| crystal | system | theory | remark | result |
|---|---|---|---|---|
| clean Cu(100) single-crystal surface | ordered monolayer of the carboxylic acid C7H6O2 (R-COOH → RCOO* + ½ H2, R = phenyl), 5.26 molecules per nm², 2 per cell | rev-vdW-DF2 | - | mean count of surface attachment bonds 2.5 per molecule; avg. bond length, adsorbate O to substrate Cu 2.02 Å |
| pristine (0001) face of the α polymorph of Al2O3 | ordered monolayer of the carboxylic acid C13H10O2 (R-COOH → RCOO* + H*, R = biphenyl-4-yl, H* on a surface anion), 5.11 molecules per nm², 2 per cell | rev-vdW-DF2 | - | mean count of surface attachment bonds 1 per molecule; avg. bond length, adsorbate O to substrate Al 1.79 Å |
| bare Ru(0001) | ordered monolayer of the alkyne C8H6 (R-C≡CH → RCC* + ½ H2, R = phenyl), 3.17 molecules per nm², 1 per cell | rev-vdW-DF2 | - | mean count of surface attachment bonds 6 per molecule; avg. bond length, adsorbate C to substrate Ru 2.21 Å |
| bare anatase TiO2(101) | ordered monolayer of the carboxylic acid C13H10O2 (R-COOH → RCOO* + H*, R = biphenyl-4-yl, H* on a surface anion), 5.17 molecules per nm², 2 per cell | rev-vdW-DF2 | protons moved, so the layer isn't quite the equation's product | mean count of surface attachment bonds 1 per molecule; avg. bond length, adsorbate O to substrate Ti 2.09 Å |